Simulation summary

Compound, System, Method, Result
ZrS2Br2, "neutral Zr vacancy in a sheet, 30-atom cell", HSE, thickness between the outermost atoms 4.356 Å; average nearest-neighbor outward relaxation at the defect site -0.025 Å; maximum host-atom displacement Δr_max 0.657 Å
ordered PtS₀.₇₅Se₁.₂₅, "Bi_Pt (site 4 of 4) in a sheet, 12.5% Bi-doped", r²SCAN, thickness between the outermost atoms 2.972 Å; ⟨d⟩ from the doped site to its 6 NNs 2.776 Å; areal strain based on area per atom 1.919 %
Mo1 Nb1 Se4, "neutral Va_Nb in a sheet, 36-atom host supercell", r²SCAN, thickness between the outermost atoms 3.462 Å; average nearest-neighbor outward relaxation at the defect site -0.256 Å; maximum host-atom displacement Δr_max 0.488 Å
Ag1 O3 Se1, "neutral Va_O (3-fold site) in a sheet, 20-atom host supercell", GGA-PBEsol, thickness between the outermost atoms 5.598 Å; average nearest-neighbor outward relaxation at the defect site -0.322 Å; maximum host-atom displacement Δr_max 1.666 Å